First-principles data

When thermal ALD of RuAl on Al-terminated RuAl(100) from Ru(acac)2(CO)2, then Al(CH3)3 (doses: 10 Pa for 2 s then 100 Pa for 10 s, with 5 s purges, acac: acetylacetonate) is calculated with a mean-field microkinetic model on optB88-vdW//rev-vdW-DF2 (worse than guessing on published processes) (remark: this model missed its lab check; the model has no sink for the precursor's carbon, so any that stays limits growth; saturation is unsure, as dense layers rebuild the surface; no growth of RuAl, with solid C favoured; that may be false, as this functional puts deposition too far uphill), the net Al atom uptake per ALD cycle at 100 °C is 0.00 atoms/nm² and the net Ru atom uptake per ALD cycle at 100 °C is 0.00 atoms/nm². We ran a mean-field microkinetic model on RPBE//rev-vdW-DF2 (worse than guessing on published processes) on thermal ALD of Al3Ta on Al-terminated Al3Ta(110) from TaCp(CO)4, then Al(N(CH3)2)3, then H2 (doses: 10 Pa for 2 s then 100 Pa for 10 s then 100 Pa for 10 s, with 5 s purges) (remark: this model missed its lab check; the model has no sink for the precursor's carbon, so any that stays limits growth; no growth of Al3Ta; that may be false, as this functional puts deposition too far uphill; the co-reactant alone keeps depositing its own metal; not yet steady) and found that its net Al atom uptake per ALD cycle at 300 °C is 0.49 atoms/nm² and its net Ta atom uptake per ALD cycle at 300 °C is 0.00 atoms/nm². We ran a mean-field microkinetic model on r2SCAN+rVV10//rev-vdW-DF2 (worse than guessing on published processes) on thermal ALD of NiAl on Al/Ni-terminated NiAl(110) from Ni(CH2CHCH2)2, then AlH(CH3)2 (doses: 10 Pa for 2 s then 100 Pa for 10 s, with 5 s purges) (remark: this model missed its lab check; growth from the precursor alone may be false; the model has no sink for the precursor's carbon, so any that stays limits growth; saturation is unsure, as dense layers rebuild the surface; no growth of NiAl, with solid C favoured; that may be false, as this functional puts deposition too far uphill; the co-reactant alone keeps depositing its own metal; not yet steady) and found that its net Al atom uptake per ALD cycle at 300 °C is 0.29 atoms/nm² and its net Ni atom uptake per ALD cycle at 300 °C is 0.00 atoms/nm². When thermal ALD of TiAl on Al-terminated γ-TiAl(110) from Ti(N(CH3)2)4, then Al(C2H5)3 (doses: 10 Pa for 2 s then 100 Pa for 10 s, with 5 s purges) is calculated with a mean-field microkinetic model on RPBE//rev-vdW-DF2 (worse than guessing on published processes) (remark: this model missed its lab check; the model has no sink for the precursor's carbon, so any that stays limits growth; saturation is unsure, as dense layers rebuild the surface; no growth of TiAl, with solid TiC favoured; that may be false, as this functional puts deposition too far uphill; not yet steady), the net Al atom uptake per ALD cycle at 100 °C is 0.00 atoms/nm², the net Ti atom uptake per ALD cycle at 100 °C is 0.00 atoms/nm², the net Al atom uptake per ALD cycle at 300 °C is 0.069 atoms/nm² and the net Ti atom uptake per ALD cycle at 300 °C is 0.00 atoms/nm². When thermal ALD of CoAl on Al/Co-terminated CoAl(110) from Co(iPr-dad)2, then Al(CH3)3 (doses: 10 Pa for 2 s then 100 Pa for 10 s, with 5 s purges, iPr-dad: 1,4-diisopropyl-1,4-diazabutadiene) is calculated with a mean-field microkinetic model on optB88-vdW//rev-vdW-DF2 (worse than guessing on published processes) (remark: this model missed its lab check; the model has no sink for the precursor's carbon, so any that stays limits growth; no growth of CoAl, with solid C favoured; that may be false, as this functional puts deposition too far uphill), the net Al atom uptake per ALD cycle at 400 °C is 0.00 atoms/nm² and the net Co atom uptake per ALD cycle at 400 °C is 0.00 atoms/nm². We ran a mean-field microkinetic model on optB88-vdW//rev-vdW-DF2 (worse than guessing on published processes) on thermal ALD of Al3Ti on Al-terminated Al3Ti(110) from Ti(CH3)2Cp2, then Al(CH3)3 (doses: 10 Pa for 2 s then 100 Pa for 10 s, with 5 s purges) (remark: this model missed its lab check; the model has no sink for the precursor's carbon, so any that stays limits growth; saturation is unsure, as dense layers rebuild the surface; no growth of Al3Ti, with solid C favoured; that may be false, as this functional puts deposition too far uphill; not yet steady) and found that its net Al atom uptake per ALD cycle at 300 °C is 0.021 atoms/nm² and its net Ti atom uptake per ALD cycle at 300 °C is 0.0069 atoms/nm². We ran a mean-field microkinetic model on rev-vdW-DF2 (worse than guessing on published processes) on thermal ALD of CuAl2 on Al-terminated θ-CuAl2(001) from [Cu(Me-amd)]2, then Al(CH3)3, then H2 (doses: 10 Pa for 2 s then 100 Pa for 10 s then 100 Pa for 10 s, with 5 s purges, Me-amd: N,N'-dimethylacetamidinate) (remark: this model missed its lab check; growth from the precursor alone may be false; the precursor already loosens a ligand as it lands; the model has no sink for the precursor's carbon, so any that stays limits growth; saturation is unsure, as dense layers rebuild the surface; self-limited growth, off the film's composition, with solid AlN favoured) and found that its net Al atom uptake per ALD cycle at 400 °C is 3.6 atoms/nm² and its net Cu atom uptake per ALD cycle at 400 °C is 0.18 atoms/nm². When thermal ALD of Al3Sc on Al/Sc-terminated Al3Sc(111) from ScCl3, then Al(CH3)3 (doses: 10 Pa for 2 s then 100 Pa for 10 s, with 5 s purges) is calculated with a mean-field microkinetic model on RPBE//rev-vdW-DF2 (worse than guessing on published processes) (remark: this model missed its lab check; saturation is unsure, as dense layers rebuild the surface; no growth of Al3Sc, with solid C favoured; that may be false, as this functional puts deposition too far uphill; the co-reactant alone keeps depositing its own metal; not yet steady), the net Al atom uptake per ALD cycle at 300 °C is 0.21 atoms/nm² and the net Sc atom uptake per ALD cycle at 300 °C is 0.00 atoms/nm². We ran a mean-field microkinetic model on RPBE//rev-vdW-DF2 (worse than guessing on published processes) on the Ir(acac)3/purge/Al(CH₃)₃/purge/H₂/purge sequence for thermal ALD of IrAl on Al/Ir-terminated IrAl(110) (doses: 10 Pa for 2 s then 100 Pa for 10 s then 100 Pa for 10 s, with 5 s purges, acac: acetylacetonate) (remark: this model missed its lab check; the model has no sink for the precursor's carbon, so any that stays limits growth; the cycles deposit an excess of the co-reactant's metal, with solid C favoured; the co-reactant alone keeps depositing its own metal) and found that its net Al atom uptake per ALD cycle at 400 °C is 1.6 atoms/nm² and its net Ir atom uptake per ALD cycle at 400 °C is 0.00 atoms/nm². When the thermal ALD process for RhAl with RhCl₃ as the first precursor and Al(C₂H₅)₃ as the second reactant on Al- and Rh-co-terminated RhAl(110) (doses: 10 Pa for 2 s then 100 Pa for 10 s, with 5 s purges) is calculated with a mean-field microkinetic model on rev-vdW-DF2 (worse than guessing on published processes) (remark: this model missed its lab check; growth from the precursor alone may be false; saturation is unsure, as dense layers rebuild the surface; unlimited, CVD-like growth from an endless supply of gas, with solid C favoured; growth may be false, as a reactant would probably just condense), the net Al atom uptake per ALD cycle at 300 °C is 82 atoms/nm², the net Rh atom uptake per ALD cycle at 300 °C is 82 atoms/nm², the net Al atom uptake per ALD cycle at 400 °C is 1900 atoms/nm² and the net Rh atom uptake per ALD cycle at 400 °C is 1900 atoms/nm².